Computed values

HSE06 hybrid DFT run on CrSeBr [P3m1], sheet, 1 layer finished: net magnetization = 1.00 μ_B/atom
DFT (PBEsol) run on Zr-Ta-Nb compound ZrTa5Nb4 [P4/mmm] finished: ΔHf = 0.03 eV per atom